HSE06 + SOC run on Ba(AsF₆)F in P1̄, holes finished: thermopower at 300 K for a doping level of 1e+18 cm⁻³ = 712 μV K⁻¹, thermopower at 300 K for a doping level of 1e+19 cm⁻³ = 513 μV K⁻¹, thermopower at 300 K for a doping level of 1e+20 cm⁻³ = 313 μV K⁻¹, thermopower at 300 K for a doping level of 1e+21 cm⁻³ = 99 μV K⁻¹